Calculated properties

Compound	Space group	Case	Theory	Remark	Result
a-SiO$_2$ with 4.1 OH/nm²	-	reaction O-H* + AlMe2(OiPr) → O-AlMe(OiPr)* + CH4 (first ligand exchange), cell cross-section 1.45 nm² parallel to the surface	rev-vdW-DF2//r2SCAN+rVV10	r2SCAN+rVV10 missed its lab check on barriers; one patch of a glass that a learned potential made; the reference surface relaxed to a lower form	barrier height referenced to the adsorbed state 0.62 eV; energy of the transition state above the separated reactants -1.00 eV; E$_b$,rev referenced to the adsorbed products 1.17 eV
hexagonal gallium nitride	-	complex of Al on the Ga site and a vacancy on the Ga sublattice, charge -2, spin 1/2, about C1 symmetry, nucleus: Ga with 4 N at 1.92 to 1.96 Å, 1.92 Å from the atom with the most spin	hybrid DFT (HSE06)	the isotropic part lacks core polarization	isotropic hyperfine parameter a(⁶⁹Ga) -103 MHz; axial hyperfine coupling constant b of ⁶⁹Ga (with A∥ = a + 2b) 1.13 MHz
amorphous InGaZnO4 of low density (5.24 g/cm³)	-	Zn atom (bonded to 4 O at 1.94 to 2.06 Å) (the lower in coupling of 2 such), defect-free, quenched sample 4	r2SCAN with semicore states	such values missed their lab check; a learned potential made the glass	⁶⁷Zn quadrupole coupling C_Q (eQV_zz/h) 11.9 MHz
single gas-phase pair of neutral Te and Ta atoms	-	lowest electronic state obtained, classical binary collision, repulsive part of the potential only, energy in the centre-of-mass frame	scalar-relativistic PBE0	not checked against measurements	elastic momentum-transfer cross section Q$_m$ at 100 eV 5.74 Å²; elastic momentum-transfer cross section Q$_m$ at 300 eV 3.68 Å²; elastic momentum-transfer cross section Q$_m$ at 1000 eV 2.09 Å²; elastic momentum-transfer cross section Q$_m$ at 3000 eV 1.18 Å²
wurtzite-structure AlN containing 8.33 at.% boron and 8.33 at.% lutetium relative to total cations	-	zero external stress, single Al$_{40}$B$_4$Lu$_4$N$_{48}$ SQS cell, concerted ferroelectric switching via layered hexagonal geometry	DFT-LDA	not checked against measurements	switching barrier E$_b$ 231.1 meV per formula unit; energy of the switched state relative to the initial state, with the dopant sites unchanged -10.2 meV per formula unit; spontaneous polarisation along c, taken as half the switched charge 133.6 μC/cm²
gas-phase reaction SiCl3(NSi2H6) → SiCl3 + NSi2H6	-	NSi2H6: disilylamido	a collision-limit estimate on ωB97M(2)//PBE0-D3(BJ)	not checked against measurements	upper-limit estimate of log10(k$_∞$ / s⁻¹) at T = 200 °C -34.1; upper-limit estimate of log10(k$_∞$ / s⁻¹) at T = 300 °C -24.7; upper-limit estimate of log10(k$_∞$ / s⁻¹) at T = 400 °C -18.1
rhombohedral Mo$_6$TlS$_8$	R$\bar{3}$	relaxed using the r2SCAN functional	LAK	-	average carrier speed at the Fermi level 1.50 ×10⁵ m/s
a-InGaZnO (In:Ga:Zn = 1:1:4)	-	O atom (bonded to 2 In and 2 Zn; 3.61 Å from the defect) at interstitial H (charge -1; as a hydroxyl; nearest metals Ga at 2.5 Å, Zn at 2.6 Å, Zn at 2.6 Å, In at 2.6 Å and Zn at 2.7 Å)	DFT (r2SCAN)	not checked against measurements; a learned potential made the glass; it may ionize in a larger cell; metals trap two of the electrons, and in HSE06 such forms are almost never as stable as charge +1; without the cell's charged background, about 0.2 eV higher per unit of positive charge; with the core hole its sign may differ	O 1s BE shift (initial state only) vs. mean O BE of the defect-free film 0.70 eV; initial-state O 1s core-level shift (CLS) from the same atom's binding energy in the pristine structure 0.08 eV
Hf in place of Zr at the 180° domain wall on (100) in polar orthorhombic (Pca21) Hf0.5Zr0.5O2	-	with the tetragonal pattern kept and the polar layers in register, cations ordered in planes that alternate along c, charge 0, defect at (0.5, 0, 0.5) of the non-polar parent's cell, one defect per 51 Å² of wall	r2SCAN on r2SCAN+rVV10 geometries	not checked against measurements	absolute energy difference between the two domains 0.002 eV
one W atom adsorbed on clean p(2×2)-reconstructed Si(100) with asymmetric dimers	-	-	DFT (PBEsol)	the same calculation in r2SCAN+rVV10 missed its lab check on barriers; it lies within the top layers, so is no ordinary adatom; assumes that the spin changes freely along the path	hopping diffusion barrier E$_{hop}$ along the lowest-barrier direction 2.573 eV
WOCl$_4$ adsorbed on the clean Ir(111) surface	-	undissociated, 0.98 molecules/nm²	rev-vdW-DF2	the same calculation in r2SCAN+rVV10 missed its lab check; partly dissociated, with a bond stretched by over 18%; at best metastable, as a reacted form is lower in r2SCAN+rVV10	adsorption energy, defined as E(adsorbate/surface) − E(surface) − E(free adsorbate) -2.42 eV
Al(CH$_3$CH(CH$_2$)CH$_3$)3Br* → Al(CH$_3$CH(CH$_2$)CH$_3$)2Br* + CH$_3$CH(CH$_2$)CH$_3$* on the Al-terminated Al$_3$Ta(110) surface	-	-	rev-vdW-DF2	this method missed its lab check; only an estimate, as no saddle converged	activation energy (E$_a$) relative to the adsorbed reactant state 0.45 eV
the gas-phase reaction HfCl4(NH3) → HfCl4 + NH3	-	-	PBE0-D3(BJ)	not checked against measurements	bond dissociation enthalpy, ΔH_298 93.2 kJ/mol; reaction entropy ΔS$_r$ (298 K, 1 bar) 133 J/(mol K)
[CoF$_4$(OH)(H$_2$O)]²⁻ in aqueous solution	-	singlet state, octahedral geometry	B3LYP-D4/C-PCM with no outer waters	-	shortest Co–F bond distance 1.874 Å; longest Co–F bond length 1.885 Å; d(Co–OH) 1.865 Å; length of the Co–O(aqua) bond 2.030 Å
amorphous Si$_3$N$_4$, surface groups: 4.3 NH$_2$/nm² + 4.3 NH/nm²	-	reaction RuO4 → RuO4* (in which the surface's Si-N bond parts) at a full inhibitor layer of butanoic acid (bound by nPrCOOH + NH2* → C4H7O2* + NH3; 4.3 per nm²), less one molecule per cell,, in-plane cell area 1.16 nm², pressure of the gas 10 Pa	transition-state theory on HSE06-D3(BJ)//r2SCAN+rVV10	not checked against measurements; from a constrained structure, not a true saddle; its edge-sharing tetrahedra may be unusually reactive; its electronic state is in doubt; one patch of a glass that a learned potential made; other bonds change too; the final products' energy is unknown; the slab has a lower form; with estimated vibrations	log₁₀ of the net reaction rate per surface site (s⁻¹) at 150 °C, side reactions ignored -36.4; log₁₀ of the net reaction rate per surface site (s⁻¹) at 250 °C, side reactions ignored -29.3; log₁₀ of the net reaction rate per surface site (s⁻¹) at 350 °C, side reactions ignored -24.4
4H-SiC (000$\bar{1}$) surface with the remaining sites H-covered	-	reaction NH2* → NH2(g) (desorption of a radical) at a surface C atom, next to an H-covered C atom, in-plane cell area 0.98 nm²	rev-vdW-DF2//r2SCAN+rVV10	not checked against measurements	energy cost of desorption 3.59 eV
GaSb	F-43m	Al on Ga's site at the antiphase boundary on (110), charge 0	r2SCAN (VASP)	-	Bader charge on Al at the site closest to the fault plane 1.7 e; distance from Al on the site closest to the fault plane to its nearest Ga neighbor 2.474 Å; off-site shift Δr(Al) at the site closest to the fault 0.06 Å; Bader charge of Al far from the fault 1.7 e; minimum Al–Sb distance far from the fault plane 2.669 Å; off-center displacement of Al far from the fault 0.00 Å
gas-phase reaction SiF4(NH2Me) → SiF4 + MeNH2	-	-	a collision-limit estimate on r2SCAN-D4//PBE0-D3(BJ)	not checked against measurements	upper-limit estimate of log10(k$_∞$ / s⁻¹) at T = 200 °C 12.0; upper-limit estimate of log10(k$_∞$ / s⁻¹) at T = 300 °C 13.0
cubic copper	Fm$\bar{3}$m	Ti_Cu + C_i defect complex, 108-site supercell, pair separation 4.08 Å, 1 common host neighbor, C coordinated by 6 Cu	DFT (r2SCAN)	not checked against measurements	E$_{bind}$ (> 0 attractive, < 0 repulsive) -0.005 eV
bare amorphous Al2O3	-	Al atom (in C2H6Al; bonded to 2 C, and to 2 O of the surface) of reacted AlMe3 (split into C2H6Al (on Al and O) and CH3 (on Al)), coverage 0.90 per nm²	r2SCAN ΔSCF on r2SCAN+rVV10 geometries	its lab check passed, but had no case like this; one small patch, and a learned potential made the glass; its calibration, in a metal, may not carry over; other products may be lower	E$_B$(Al 2p3/2) (adsorbate-free surface E$_{vac}$ = 0, calibrated to one experimental line) 80.04 eV
single gas-phase pair of neutral Zn and W atoms	-	most stable electronic state found, E = 0 for the dissociated atoms	scalar-relativistic r2SCAN	not checked against measurements	energy relative to the separated atoms at R = 0.8 Å 435.3 eV; energy relative to the separated atoms at R = 0.9 Å 260.6 eV
clean molybdenum (110) surface	-	tetrakis(dimethylamido)hafnium adsorbed on a full inhibitor layer of butanal (bound by butanal → C4H7O* + ½ H2; 5.9 per nm²), cell footprint 1.54 nm²	r2SCAN+rVV10	not checked against measurements	molecular adsorption energy, E(surface + molecule) − E(surface) − E(molecule) -0.61 eV
amorphous In-Zn oxide (In:Zn = 1:3)	-	O atom (bonded to 2 In and 2 Zn at 1.94 to 2.15 Å), defect-free, quenched sample 4	DFT (r2SCAN)	such values missed their lab check; a learned potential made the glass; the sign means little, as η is near 1	¹⁷O quadrupole coupling constant (C_Q) -2.03 MHz; EFG asymmetry parameter η 0.96
single Zr atom on free-standing monolayer 1H-MoS$_2$ with a V_MoS6 vacancy complex (one Mo and its six S neighbours missing)	-	-	RPBE on r2SCAN+rVV10 geometries	the same calculation in r2SCAN+rVV10 missed its lab check; the empty opening is metastable	binding energy at the global-minimum site with respect to the free atom, positive if bound 8.31 eV; relative energy of the deepest site (zero: adatom on pristine sheet) -5.79 eV